Simulation summary

compound, system, functional, remark, Ga 1s XPS binding energy shift (initial-state approximation) referenced to the mean of all Ga sites in the defect-free film [eV], initial-state Ga 1s core-level binding energy shift relative to the same atom in the defect-free structure [eV]
amorphous Ga-Zn oxide (Ga:Zn = 5:1), "Ga atom (bonded to 5 O; 3.52 Å from the defect) at an O vacancy holding one H (charge -1; as H on metal; the missing O was bonded to 2 Ga and 1 Zn; nearest metals Ga at 1.4 Å, Ga at 1.8 Å, Zn at 2.8 Å, Ga at 3.2 Å and Ga at 3.3 Å)", r2SCAN meta-GGA, "not checked against measurements; a learned potential made the glass; metals trap two of the electrons; without the cell's charged background, about 0.2 eV higher per unit of positive charge; with the core hole its sign may differ", -0.31, -0.38